- (110)-oriented CoF6FeNa2 surface (space group C2/m, No. 12), d_slab = 8.9 Å: PBE mean distance to the nearest neighbour 2.041 Å, distance between the film's outermost nuclei 7.979 Å, shortest distance between two atoms 1.891 Å
- (11-20)-oriented AlGa2P3 surface (space group P3m1, No. 156), d_slab = 7.7 Å: LDA mean distance to the nearest neighbour 2.315 Å, distance between the film's outermost nuclei 6.202 Å, shortest distance between two atoms 2.301 Å